Simulation summary

Task: estimate the PBEsol result for Ba2Rh2Si3Ge3 (space group C2) (-0.75% uniaxial strain along [001]) (remark: without LO-TO splitting).
Answer: highest zone-center phonon 350 cm-1

Task: estimate the PBEsol result for Li3SbSe4 (space group I-42m).
Answer: volume 24.7 Å³/atom